Within r²SCAN, Bi3SrO6 (space group R-3, #148) is found to have a cell volume per atom of 16 Å³ per atom.